ZnS [F-43m, #216], S_Zn at the Zn core of the 30° Shockley partial dislocation, Burgers vector 1/6⟨112⟩, line along ⟨110⟩, glide plane (111), core structure: glide set, unreconstructed, one defect per 15.2 Å of line by HSE06 on r2SCAN geometries (remark: not checked against measurements; includes the potential of a charged line, which depends on the cell) -> core-site defect level (0/-1) above bulk E_v 1.20 eV, core-site defect level (-1/-2) above bulk E_v 1.27 eV
GaN [P6_3mc, #186], O interstitial at the c-screw threading dislocation, b = [0001], line direction [0001], lowest-energy core found, one defect every 10.4 Å along the line by r²SCAN (remark: not checked against measurements) -> core-site defect level (+2/+1) above bulk E_v 1.17 eV, core-site defect level (+1/0) above bulk E_v 1.21 eV, charge transition level ε(+2/+1) in the bulk, relative to the VBM 0.99 eV, charge transition level ε(+1/0) in the bulk, relative to the VBM 1.01 eV, charge transition level ε(0/-2) in the bulk, relative to the VBM 2.14 eV
GaSb [F-43m, #216], H_i at the Sb-terminated core of the 30° Shockley partial, Burgers vector 1/6⟨112⟩, line along ⟨110⟩, glide plane (111), core structure: glide set, with its core atoms paired along the line, one defect per 17.3 Å of line by r²SCAN (remark: not checked against measurements) -> charge transition level ε(+1/-1) in the bulk, relative to the VBM 0.31 eV
Ge [Fd-3m], interstitial B at the 90° Shockley partial, Burgers vector 1/6⟨112⟩, line along ⟨110⟩, glide plane (111), core structure: glide set, with the double-period reconstruction, one defect per 16.1 Å of line by r²SCAN (remark: not checked against measurements) -> charge transition level ε(+1/-1) in the bulk, relative to the VBM 0.32 eV
SiC [F-43m], C vacancy at the Si core of the 30° Shockley partial, Burgers vector 1/6⟨112⟩, line along ⟨110⟩, glide plane (111), core structure: glide set, with its core atoms paired along the line, one defect per 12.3 Å of line by r²SCAN (remark: not checked against measurements) -> core-site defect level (+2/+1) above bulk E_v 0.62 eV, core-site defect level (+1/0) above bulk E_v 0.88 eV, charge transition level ε(+2/+1) in the bulk, relative to the VBM 1.31 eV, charge transition level ε(+1/0) in the bulk, relative to the VBM 1.53 eV
AlN [P6_3mc, #186], Y_Al at a c-type screw threading dislocation, b = [0001], line direction [0001], lowest-energy core found, one defect every 10.0 Å along the line by r²SCAN (remark: not checked against measurements) -> core-site defect level (0/-1) above bulk E_v 2.86 eV
GaAs [F-43m], Zn on Ga's site at the As core of the perfect 60° dislocation, Burgers vector 1/2⟨110⟩, line along ⟨110⟩, glide plane (111), core structure: glide set, with a 5/7 ring and a single period, one defect per 16.0 Å of line by HSE06 on r2SCAN geometries (remark: not checked against measurements; includes the potential of a charged line, which depends on the cell) -> core-site defect level (+1/-1) above bulk E_v 0.60 eV